First-principles data

r2SCAN ΔSCF on HSE06 geometries run on amorphous Al2O3 on amorphous In3GaZn2O8, O atom (bonded to 2 Al at 1.72 to 1.83 Å and 1 Zn at 1.92 Å; 0.6 Å into the amorphous Al2O3 from the interface) in a stack (remark: atoms' shifts narrowly missed their lab check; one small model of the interface) finished: core-level O 1s binding-energy shift (relative to the mean line inside the amorphous Al2O3) = -0.51 eV
DFT-LDA run on layered hexagonal (held flat) AlN with Mg on 16.7% of the cation sites and Zr on 16.7% of the cation sites, clamped to the wurtzite phase's (0001) plane at +1% biaxial strain, one quasi-random Al32Mg8Zr8N48 cell (remark: not checked against measurements) finished: lattice constant a = 3.259 Å, lattice constant c = 4.428 Å
HSE06 hybrid DFT run on hexagonal lanthana, Ge atom occupying a La lattice site, total magnetic moment 0 μB for q = -1 and 1 μB for q = -2 (remark: one charge is never the lowest (negative U); one vibration describes it poorly; from an extrapolated curve; such values missed their lab check) finished: Huang Rhys factor (charge -2, from the geometry of charge -1) = 97
RPBE//rev-vdW-DF2 run on reaction NiCpN* → NiN* + (Cp)* on Al-terminated Ni2Al3(10-11) (remark: this method puts whole depositions too far uphill) finished: reaction energy (each species adsorbed separately) = 0.68 eV